DFT results

According to DD-PBE0 on HSE06 geometries, substitutional Co ($\mathrm{Co_{Si}}$) in diamond cubic silicon (charge -1, spin 1, about Cs symmetry, nucleus: Si with 1 Co at 2.31 Å and 3 Si at 2.33 to 2.38 Å, 2.31 Å from the atom with the most spin, mean of 2 alike) (remark: the isotropic part lacks core polarization) has a ²⁹Si isotropic hyperfine coupling constant of -3.19 MHz and a ²⁹Si dipolar hyperfine coupling T (A∥ = a$_{iso}$ + 2T) of -2.09 MHz.
At the PBEsol on HSE06 geometries level, an O–Cl defect pair ($\mathrm{O_{i}}$–$\mathrm{Cl_{C}}$) in 4H-silicon carbide (4H polytype, charge 0, spin 1/2, on the quasi-cubic site of C, about Cs symmetry, nucleus: Si with 4 C at 1.87 to 1.89 Å, 4.83 Å from the atom with the most spin, mean of 2 alike) (remark: the isotropic part lacks core polarization) shows a ²⁹Si isotropic hyperfine coupling constant of -26.9 MHz and a ²⁹Si dipolar hyperfine coupling T (A∥ = a$_{iso}$ + 2T) of -1.26 MHz.
At the DD-PBE0 on HSE06 geometries level, B on Si's site next to N on O's site in alpha-quartz SiO2 (P3221) (charge 0, spin 1, about C1 symmetry, nucleus: Si with 3 O at 1.59 to 1.60 Å and 1 N at 1.78 Å, 1.78 Å from the atom with the most spin) (remark: the ground state is unsure; HSE06, which gave the structure, may spread the hole too far; the isotropic part lacks core polarization) shows a ²⁹Si isotropic hyperfine coupling constant of 28.0 MHz and a ²⁹Si dipolar hyperfine coupling T (A∥ = a$_{iso}$ + 2T) of -0.78 MHz.
At the HSE level, an O–Ge defect pair ($\mathrm{O_{i}}$–$\mathrm{Ge_{Si}}$) in beta-silicon nitride (charge -1, spin 1/2, about C1 symmetry, nucleus: Si with 1 O at 1.76 Å and 4 N at 1.77 to 1.90 Å, 1.76 Å from the atom with the most spin) (remark: this charge is never the stable one; the isotropic part lacks core polarization) shows a ²⁹Si isotropic hyperfine coupling constant of 29.1 MHz and a ²⁹Si dipolar hyperfine coupling T (A∥ = a$_{iso}$ + 2T) of -0.56 MHz.